| Crystal | Space group | System | Theory | Maximum power factor divided by relaxation time at 300 K [×10¹⁰ W/(m K² s)] | Maximum power factor divided by relaxation time at 600 K [×10¹⁰ W/(m K² s)] | Maximum power factor divided by relaxation time at 900 K [×10¹⁰ W/(m K² s)] |
|---|---|---|---|---|---|---|
| LaBiO4 | I41/a | p-type conduction | r²SCAN+SOC | 18 | 19 | 19 |
| NaBaP | P-62m | p-type conduction | r²SCAN+SOC | 4.1 | 17 | 32 |